{"formula": "WS2", "case": "sheet, -1.5% biaxial strain in its plane", "xc": "LDA", "mean nearest-neighbour distance [angstrom]": 2.375, "vertical distance between the top and bottom atoms [angstrom]": 3.154, "shortest center-to-vertex distance in the W coordination polyhedron [angstrom]": 2.375, "distance from tungsten to the furthest atom in its first coordination sphere [angstrom]": 2.375}
{"formula": "Ga2TeSe", "sg": "P6_3mc, no. 186", "xc": "r²SCAN+rVV10", "reciprocal of the direction-averaged inverse hole effective mass [m0]": 0.273, "modulus of rigidity (Hill average) [GPa]": 17.97, "Young's modulus (Voigt–Reuss–Hill average) [GPa]": 44.62, "c11 [GPa]": 89.15, "c12 [GPa]": 22.85}
{"formula": "Cs2CdPbBr6", "sg": "Fm-3m, no. 225", "case": "ε_biax = -1% in the (001) plane", "xc": "GGA-PBEsol", "density [g/cm^3]": 4.925, "mean nearest-neighbour distance [angstrom]": 2.989, "shortest center-to-vertex distance in the Br coordination polyhedron [angstrom]": 2.706, "distance from bromine to the furthest atom in its first coordination sphere [angstrom]": 2.940, "relative change in the (001) interplanar spacing [%]": 0.551}
{"formula": "WReSe2Te2", "sg": "P3m1", "xc": "optB88-vdW", "E_f [eV atom⁻¹]": 0.0}